Computed values

With DD-PBE0 on HSE06 geometries, we obtain for Ca$_{Al}$–B$_{Al}$ in AlN (charge 0, spin 1/2, about Cs symmetry, nucleus: B with 3 N at 1.44 to 1.54 Å, part of the defect, 2.84 Å from the atom with the most spin) an isotropic ¹¹B hyperfine coupling a of 0.46 MHz, an axial ¹¹B hyperfine coupling b (A∥ = a + 2b) of 0.57 MHz, a quadrupole coupling eQVzz/h of ¹¹B of 3.41 MHz and a net spin on the atom (in its Voronoi cell) of -0.001 electrons.

Calculations on polar orthorhombic (Pca21) Hf0.5Zr0.5O2 with Ga on 3.12% of the cation sites, Sc on 3.12% of the cation sites and compensating vacancies on 1.56% of the O sites (stress-free, one quasi-random Hf15Zr15GaScO63 cell) with DFT-PBEsol (remark: not checked against measurements) yield a mean optical permittivity of 5.28.

With DFT (r2SCAN), we obtain for substitutional Cu on Ir sites at the IrAl(110)/O-terminated α-quartz SiO$_2$(0001) coincidence interface (substituting for Ir 1.7 Å from the interface plane, one solute atom per 1.27 nm², matched at 10:6 surface cells, rotated by 0°, SiO$_2$ strained by 1.4% and -0.6%) (remark: not checked against measurements; an idealized interface, with no sites tried inside the SiO2; the partner has distorted; the host has moments that may be an artifact) a segregation energy from a substitutional site in bulk IrAl (negative if bound) of -0.66 eV.

With hybrid DFT (HSE06), we obtain for a vanadium-on-Si substitution adjacent to an Al-on-Si substitution in 4H-SiC (lowest formation energy configuration for each q) (remark: the pair may not be bound; not checked against measurements) a change in formation energy at a hydrostatic volume change of -1.5% (charge -2, Fermi level at the valence band top) of 225 meV, a change in formation energy at a hydrostatic volume change of +1.5% (charge -2, Fermi level at the valence band top) of -220 meV, a change in formation energy at -2% biaxial strain in the (001) plane (charge -2, Fermi level at the valence band top) of 447 meV, a change in formation energy at +2% biaxial strain in the (001) plane (charge -2, Fermi level at the valence band top) of -814 meV, a change in formation energy at -1% strain under uniaxial stress along [100] in the most favourable orientation (charge -2, Fermi level at the valence band top) of -18 meV and a change in formation energy at +1% strain under uniaxial stress along [100] in the most favourable orientation (charge -2, Fermi level at the valence band top) of -200 meV.